compound & case & functional & remark & average surface M–O_4c bond length [Å] & average Bader charge on surface O atoms bonded to 4 cations [e] & mean bond length of peroxide O bound to 1 cation (at the surface) [Å] & mean Bader charge of peroxide O bound to 1 cation (at the surface) [e] & mean bond length of peroxo O with 2 cation neighbors at the surface [Å] & mean Bader atomic charge of peroxide O with cation coordination number 2 at the surface [e] \\
\hline
vacuum-separated Hf₀.₅Zr₀.₅O₂ (100) slab containing 6 cation planes and constructed from the antipolar orthorhombic structure (space group Pbca) & indices based on a 10.0 × 5.2 × 5.1 Å unit cell, alternating Hf/Zr layers, 2 extra O (peroxo) per 27 Å² on each side & r²SCAN+rVV10 & not checked against measurements & 2.18 & -1.34 & 1.96 & -0.59 & 2.14 & -0.65 \\